With learned potential, on a structure that it relaxed and DFT didn't, we obtain for a (001) slab of KIr2Ge2 in I4/mmm a CO adsorption energy from a machine learning potential (structure relaxed with that potential, not DFT) of -0.25 eV.